First-principles data

At the r²SCAN+rVV10 level, Ta₄AlC₃ MAX phase shows a work of adhesion to Zn(0001) by r2SCAN+rVV10 of 3.34 J/m².

At the r²SCAN+rVV10 level, Hf₃Ta₂Ge₃ (space group P6₃/mcm) shows a work of adhesion to Zn(0001) by r2SCAN+rVV10 of 2.54 J/m² and a wetting ratio with Zn(0001) by r2SCAN+rVV10 of 2.131.

According to r²SCAN+rVV10, Ta₈Sn (space group I4/mmm) has a work of adhesion to Zn(0001) by r2SCAN+rVV10 of 3.11 J/m² and a wetting ratio with Zn(0001) by r2SCAN+rVV10 of 2.615.

At the r²SCAN+rVV10 level, Ti₆Ga₂H (space group P-3m1) (partner: Zn(0001), face: (0 0 1)) shows a work of adhesion to Zn(0001) by r2SCAN+rVV10 of 2.61 J/m² and a wetting ratio with Zn(0001) by r2SCAN+rVV10 of 2.196.

At the r²SCAN+rVV10 level, Co3InSn2 (space group P-6m2) (partner: Zn(0001), face: (0 0 1)) shows a work of adhesion to Zn(0001) by r2SCAN+rVV10 of 2.27 J/m² and a wetting ratio with Zn(0001) by r2SCAN+rVV10 of 1.905.

According to r²SCAN+rVV10, Cu₆InGe (space group P-6m2) (partner: Zn(0001)) has a work of adhesion to Zn(0001) by r2SCAN+rVV10 of 2.09 J/m² and a wetting ratio with Zn(0001) by r2SCAN+rVV10 of 1.76.

At the r²SCAN+rVV10 level, Fe₅Ni (space group P-3m1) (partner: Zn(0001), face: (1 1 0)) shows a work of adhesion to Zn(0001) by r2SCAN+rVV10 of 3.18 J/m².

At the r²SCAN+rVV10 level, MnCo (space group Pm-3m) (partner: Zn(0001), face: (1 1 0)) shows a work of adhesion to Zn(0001) by r2SCAN+rVV10 of 3.38 J/m², a wetting ratio with Zn(0001) by r2SCAN+rVV10 of 2.839 and an energy of the interface with Zn(0001) by r2SCAN+rVV10 of 0.02 J/m².